* C7H11MnN5O7 (P-1): r²SCAN+rVV10 C45 0.7 GPa, C46 -1.6 GPa, C56 -0.9 GPa
* YScV2O8 (I-4m2): r2SCAN C11 258 GPa, C12 64.1 GPa, C13 97.6 GPa, C33 321 GPa, C44 44.5 GPa, C66 24.6 GPa
* AuSeBr (Pnma): r²SCAN+rVV10 C11 50.5 GPa, C12 16.0 GPa, C13 25.6 GPa, C22 40.4 GPa, C23 26.4 GPa, C33 62.4 GPa
* La2ZnPtO6 (P21/c): r2SCAN C46 -5.7 GPa
* CoBi3 (P21/c): r²SCAN+rVV10 C44 14.4 GPa, C55 5.9 GPa, C66 14.2 GPa, C15 3.2 GPa, C25 10.2 GPa, C35 0.3 GPa
* PdCu2Au2Zn2 (C2/m): r2SCAN C44 57.9 GPa, C55 34.5 GPa, C66 53.1 GPa, C15 -9.2 GPa, C25 1.0 GPa, C35 2.1 GPa
* NbMnFeGa (F-43m): r2SCAN C11 171 GPa, C12 132 GPa, C44 104 GPa
* Mg2Ir (Cmcm): r2SCAN C11 163 GPa, C12 98.7 GPa, C13 70.4 GPa, C22 188 GPa, C23 45.3 GPa, C33 203 GPa
* iron diboride (Pnma): r2SCAN C44 298 GPa, C55 224 GPa, C66 243 GPa
* ordered Ta0.5Nb0.5W2 (C2/m): r2SCAN C11 441 GPa, C12 178 GPa, C13 187 GPa, C22 475 GPa, C23 175 GPa, C33 464 GPa
* CsAuS (Cmcm): r²SCAN+rVV10 C11 48.7 GPa, C12 1.9 GPa, C13 1.7 GPa, C22 42.3 GPa, C23 23.5 GPa, C33 31.9 GPa
* lithium copper pyrophosphate (C2/c): r2SCAN C11 164 GPa, C12 38.2 GPa, C13 45.1 GPa, C22 69.9 GPa, C23 49.6 GPa, C33 68.4 GPa
* FeSnWO6 (C2/c): r²SCAN+U C11 348 GPa, C12 139 GPa, C13 153 GPa, C22 269 GPa, C23 142 GPa, C33 274 GPa
* MgRh3Si7 (R-3c): r2SCAN C11 260 GPa, C12 111 GPa, C13 105 GPa, C33 278 GPa, C44 68.0 GPa, C14 -4.9 GPa
* YTa2Ru3 (P4/mmm): r2SCAN C11 365 GPa, C12 99.8 GPa, C13 106 GPa, C33 322 GPa, C44 63.2 GPa, C66 80.1 GPa
* CaPdCd (Pnma): r2SCAN C44 33.3 GPa, C55 19.5 GPa, C66 23.9 GPa
* bismuth bromide (C2/m): r²SCAN+rVV10 C46 -0.5 GPa
* Cr2(SO4)3 (R-3): r²SCAN+U C11 117 GPa, C12 21.3 GPa, C13 47.6 GPa, C33 108 GPa, C44 57.4 GPa, C14 -9.3 GPa
* AuTe2F (Cm): r²SCAN+rVV10 C44 28.4 GPa, C55 12.8 GPa, C66 14.7 GPa, C15 -3.1 GPa, C25 6.2 GPa, C35 -1.9 GPa
* V6RhIr (Pm-3): r2SCAN C11 465 GPa, C12 135 GPa, C44 104 GPa
* Nb12IrSn3 (Pmmm): r2SCAN C11 322 GPa, C12 113 GPa, C13 116 GPa, C22 327 GPa, C23 113 GPa, C33 320 GPa
* Mn6AlSi (P4/mmm): r2SCAN C11 205 GPa, C12 101 GPa, C13 85.2 GPa, C33 184 GPa, C44 115 GPa, C66 133 GPa
* HfCu2Zn5 (Immm): r2SCAN C11 139 GPa, C12 105 GPa, C13 82.6 GPa, C22 179 GPa, C23 88.9 GPa, C33 206 GPa
* CoRh6Zn (C2/m): r2SCAN C11 404 GPa, C12 190 GPa, C13 139 GPa, C22 345 GPa, C23 191 GPa, C33 399 GPa